Compound & Space group & Case & Functional & Surface energy per unit area [J/m²] \\
\hline
MnSb$_{2}$Te$_{4}$ & C2/m & (010)-oriented surface, top layer MnSb$_{2}$Te$_{4}$, then MnSb$_{2}$Te$_{4}$ & r2SCAN+rVV10 & 0.45 \\
YCu2 & Imma & (101) surface, ending in 2 Cu over Y & DFT (r2SCAN) & 1.54 \\
PtSnTe & P2$_{1}$3 & (210)-oriented surface, top layer Te, then Pt & DFT (r2SCAN) & 1.02 \\
Bi$_{6}$MnSe$_{10}$ & R$\bar{3}$m & (0001)-oriented surface, top layer Se, then Bi, Se, Bi, Se, Se, Bi and Se & r2SCAN+rVV10 & 0.15 \\
Mo5B2P & I4/mcm & (001) surface, ending in half a plane of P over 2 Mo & DFT (r2SCAN) & 2.35 \\
GeIr & Pnma & (001)-oriented surface, top layer Ge, then Ir & DFT (r2SCAN) & 1.62 \\
CuSb$_{2}$Ti$_{5}$ & I4/mcm & (110)-oriented surface, top layer half a plane of Ti$_{2}$Sb$_{2}$, then 2 Ti & DFT (r2SCAN) & 1.35 \\
Ga$_{2}$MgS$_{4}$ & C2/c & (110)-oriented surface, top layer S (out of GaS), then Ga (out of GaS), S (out of GaS), Ga (out of GaS) and S & DFT (r2SCAN) & 0.27 \\